First-principles data

1. substitutional nitrogen impurity (N_O) in amorphous InGaZnO4 prepared by melt quenching at 270 K/ps, O site originally coordinated by Ga (1.88 Å), two In (2.08 and 2.36 Å) and Zn (2.28 Å): HSE06 (remark: a learned potential made the glass; not checked against measurements, and a related check on crystals missed; one site in one model) reaction energy for filling the oxygen vacancy with ½N2 (charge state 0 → -1, Fermi level at the CBM, negative if favorable) 0.55 eV, reaction energy for filling the oxygen vacancy with ½N2 (charge state +2 → -1, Fermi level at the CBM, negative if favorable) 0.01 eV